Calculated properties

formula; symmetry; system; method; remark; result
α-quartz GeO2; P3121; Be on Ge's site; DD-RSH-CAM; the host's gap may be too wide; "(0/−1) acceptor level above the valence band 4.03 eV; (0/−1) acceptor level below the conduction band 4.35 eV; (−1/−2) double acceptor level above the valence band 5.25 eV; (−1/−2) double acceptor level below the conduction band 3.12 eV"
Ge interstitial in a-Ta₂O₅; -; averaged over cells with only the lowest-energy site of each counted; r2SCAN meta-GGA; "not checked against measurements; a learned potential made the glass; a charge between them is left out, as it didn't stay on the guest"; (+4/+2) transition level above the valence band 2.13 eV
wurtzite GaN; -; P-Mn pair (P_N–Mn_Ga), minimum-energy configuration at every charge state; DD-r2SCAN; not checked against measurements; "(+1/0) donor level above the valence band 1.30 eV; pressure coefficient of the energy separation from the VBM up to the (+1/0) level 10 meV/GPa; pressure coefficient of the energy separation from the (+1/0) level up to the CBM 27 meV/GPa"
α-Al2O3; R-3c; Ca on Al's site next to Mg on Al's site, in its lowest form at each charge; DD-r2SCAN; "the pair may not be bound; not checked against measurements"; "(−1/−2) double acceptor level above the valence band 2.78 eV; pressure coefficient of the energy separation from the VBM up to the (-1/-2) level 8 meV/GPa; pressure coefficient of the energy separation from the (-1/-2) level up to the CBM 43 meV/GPa"
CaF₂; Fm3̄m, cubic; Y-O pair (Y_Ca–O_F), minimum-energy configuration at every charge state; HSE06 hybrid DFT; not checked against measurements; "(+1/0) donor level above the valence band 3.17 eV; pressure coefficient of the energy separation from the VBM up to the (+1/0) level -12 meV/GPa; pressure coefficient of the energy separation from the (+1/0) level up to the CBM 88 meV/GPa"
4H-SiC; P63mc; C on Si's site next to Si on C's site, in its lowest form at each charge; HSE06 hybrid DFT; not checked against measurements; "(+1/0) donor level above the valence band 0.46 eV; pressure coefficient of the energy separation from the VBM up to the (+1/0) level 6 meV/GPa; pressure coefficient of the energy separation from the (+1/0) level up to the CBM -4 meV/GPa"
wurtzite ZnO; P63mc; Ir on Zn's site, net spin 0 μB at charge +3 and 1 μB at charge +2; HISS; this method missed its lab check; "(+3/+2) triple donor level above the valence band 1.01 eV; (+3/+2) triple donor level below the conduction band 2.45 eV"
Zn4SeS3; P-43m; Ge on S's site, an ordered alloy; HSE06 hybrid DFT; the host's gap may be too narrow; "(+4/+1) transition level above the valence band 0.57 eV; (+4/+1) transition level below the conduction band 2.47 eV; (+1/0) donor level above the valence band 0.89 eV; (+1/0) donor level below the conduction band 2.14 eV; (0/−1) acceptor level above the valence band 1.88 eV; (0/−1) acceptor level below the conduction band 1.16 eV"
Al₈SbAs₇; F4̄3m, cubic; Au substituting for Al, ordered alloy, 16e site, first shell of 3 As and 1 Sb atoms, mean neighbour distance 2.49 Å; DD-RSH-CAM; "spin-orbit coupling matters here, and is left out; may be too deep; less sure for a partly filled d or f shell; a charge may not be stable"; "(−1/−2) double acceptor level above the valence band 1.50 eV; (−1/−2) double acceptor level below the conduction band 0.29 eV"
rock-salt MgO; -; C substituting for O, N↑ − N↓ equivalent to 3 μB at q = +1 and 2 μB at q = 0; r2SCAN meta-GGA; this method missed its lab check; "(+1/0) donor level above the valence band 1.83 eV; (+1/0) donor level below the conduction band 3.87 eV"
Mo interstitial defect in hydrogenated a-C with 36 at.% H; -; averaged over cells with only the lowest-energy site of each counted; PBEsol on r2SCAN geometries; "not checked against measurements; the glass is a bond-switching model; an electronic state is unsure"; (+1/0) donor level above the valence band 0.01 eV
NH2 on Te's site in free-standing monolayer 2H-MoTe2; -; -; rev-vdW-DF2; "the same atoms are lower as another defect; such values missed their lab check"; "(0/−1) acceptor level above the valence band 1.28 eV; (0/−1) acceptor level below the conduction band -0.18 eV; (0/-1) transition level referenced to vacuum -3.80 eV; (−1/−2) double acceptor level above the valence band 1.82 eV; (−1/−2) double acceptor level below the conduction band -0.71 eV; (-1/-2) transition level referenced to vacuum -3.26 eV"